Task: estimate the DFT (PBEsol) result for CaZn2Ga3 (P6/mmm, hexagonal).
Answer: C33 136.6 GPa, C44 12.38 GPa, direction-averaged Drude plasma frequency 7.548 eV, free-carrier plasma energy in the ab plane 7.466 eV, c-axis unscreened plasma energy 7.709 eV and directionally averaged resistivity–mean free path product 9.617 10⁻¹⁶ Ω m²

Task: estimate the rVV10 result for CuSbS4 (C2/c, monoclinic).
Answer: bulk modulus 21 GPa

Task: estimate the optB88-vdW result for CrB-type YGe (Cmcm) (-1.2% uniaxial strain along [100]) (remark: without LO-TO splitting).
Answer: highest optical phonon frequency at Γ 201 cm-1

Task: estimate the PET-MAD-S 1.6 (machine-learned potential) result for ordered Sc0.6In0.4N (C2/m, monoclinic).
Answer: bulk modulus 198 GPa

Task: estimate the DFT (PBEsol) result for K2HSCl (P2_1/m, monoclinic).
Answer: Debye temperature from elastic constants 208.8 K

Task: estimate the SCAN result for NbRuNiCu (Pmmm, orthorhombic).
Answer: atomic volume 13.1 Å³ per atom

Q: What does MS0 give for ordered Hf0.5Ti0.5SiC2 (P3m1, trigonal)?
A: The hole eff. mass (directional harmonic avg.) is 1.762 m0.

Q: What does PET-MAD-S 1.6+D3(BJ) (machine-learned potential) give for NaLi2TlI4 (Cmmm)?
A: The atomic volume is 32.5 Å³ per atom.

Q: What does hybrid DFT (HSE06) give for ordered Cs0.5Rb1.5FeO2 (Amm2, orthorhombic)?
A: The net magnetization is 0.80 μB/atom.

Q: What does DFT (PBEsol) give for SbGa3Se4TeS (Cm, monoclinic) (remark: doubtful)?
A: The hole eff. mass (directional harmonic avg.) is 1.038 m0.

Task: estimate the DFT (r2SCAN) result for BaAl2Se2Te2 (Cccm, orthorhombic) (+2% uniaxial strain along [100], other dimensions held).
Answer: ε(0) 9.7

Task: estimate the DFT (PBEsol) result for MgRh2B2 (I4/mmm, tetragonal).
Answer: minimum optical phonon frequency ω_min at the Γ point (imaginary modes negative) 166.1 cm-1, phonon resistivity ρph perpendicular to c at room temperature 12.36 μΩ·cm, ρc (phonon-limited, 300 K) 22.75 μΩ·cm, electron-phonon mass enhancement parameter λ 0.198 and electron mean free path at room temperature 20.51 nm

Q: What does DFT (PBEsol) give for Fr2AsCl5 (I4mm, tetragonal) (+1.5% biaxial strain in the (001) plane, other dimensions held)?
A: The minimum optical phonon frequency ω_min at the Γ point (imaginary modes negative) is 27.62 cm-1, the average high-frequency dielectric constant is 2.928 and the directionally averaged long-wavelength refractive index is 1.711.

Q: What does TPSS give for AlB4N5 (I-4m2)?
A: The atomic volume is 6.8 Å³ per atom.

Task: estimate the HSE06+D3 result for SeS (P1, triclinic) (+3% biaxial strain in the (010) plane, other dimensions held).
Answer: minimum optical phonon frequency ω_min at the Γ point (imaginary modes negative) 51.36 cm-1

Q: What does DFT (r2SCAN) give for TaNbW2Mo8 (P-1)?
A: The theoretical band gap is 0.00 eV.

Task: estimate the HISS result for La2C2N4IBr (Pm).
Answer: theoretical band gap 4.27 eV

Q: What does MACE-MPA-0 (machine-learned potential) give for BaCa2Ag (P4/mmm, tetragonal)?
A: The minimum optical phonon frequency ω_min at the Γ point (imaginary modes negative) is 43.14 cm-1.

Q: What does AM05 give for WPd4 (R-3m, rhombohedral)?
A: The atomic volume is 14.7 Å³ per atom.

Task: estimate the vdW-DF3-opt1 result for RhPt2Al3 (P4/mmm).
Answer: atomic volume 14.2 Å³ per atom

Task: estimate the optB86b-vdW result for Cu2PdZn4 (I4/mmm) (on the lattice of Ir2PdZn4).
Answer: electronic DOS in a window of about ±0.2 eV centered on the Fermi energy 0.383 states/eV per atom

Q: What does DFT (PBEsol) give for Lu4NO3 (Pm-3m, cubic)?
A: The Poisson's ratio from the Hill-averaged bulk and shear moduli is 0.235, the polycrystalline longitudinal sound velocity is 5.062 km/s, the polycrystalline transverse sound velocity is 2.979 km/s and the Debye temperature from elastic constants is 422.3 K.

Q: What does optB88-vdW give for ordered IrAsTe0.25Se0.75 (R3, rhombohedral)?
A: The minimum optical phonon frequency ω_min at the Γ point (imaginary modes negative) is 107.7 cm-1.

Q: What does DFT (r2SCAN) give for Li4OBr2 (I4/mmm, tetragonal) (+0.75% uniaxial strain along [110]) (remark: without LO-TO splitting)?
A: The highest optical phonon frequency at Γ is 527 cm-1.

Task: estimate the DFT (PBEsol) result for SnSi5 (I-4m2) (+1.5% uniaxial strain along [001]).
Answer: strain energy 1.556 meV/atom and uniaxial stress (tension positive) 1.561 GPa

Q: What does HISS give for HfZr2Rh (P4/mmm, tetragonal)?
A: The electronic DOS in a window of about ±0.2 eV centered on the Fermi energy is 0.789 states/eV per atom and the ⟨vF⟩ is 3.647 10⁵ m/s.

Task: estimate the hybrid DFT (HSE06) result for LaAgO2 (P6_3/mmc, hexagonal).
Answer: theoretical band gap 4.24 eV

Task: estimate the r2SCAN+rVV10 result for RbKPtH2 (R3m, rhombohedral).
Answer: E_f -0.34 eV atom⁻¹

Q: What does DFT (r2SCAN) give for ordered Mg0.2Zn0.8Se0.2Te0.8 (Imm2, orthorhombic) (-2.4% uniaxial strain along [001])?
A: The ε(0) is 9.8.

Q: What does r2SCAN+rVV10 give for HgNi (Pm-3m, cubic) (on the lattice of AuNi)?
A: The electronic DOS in a window of about ±0.2 eV centered on the Fermi energy is 0.517 states/eV per atom, the ⟨vF⟩ is 6.407 10⁵ m/s and the maximum site-projected spin moment is 0.000 Bohr magnetons.

Task: estimate the DFT (PBEsol) result for KSeBiS (Cm, monoclinic).
Answer: hole eff. mass (directional harmonic avg.) 0.429 m0 and Γ-point frequency of the computational cell's topmost phonon branch 342.1 cm-1

Task: estimate the DFT (r2SCAN) result for MgPtIn (F-43m, cubic).
Answer: atomic volume 21.0 Å³ per atom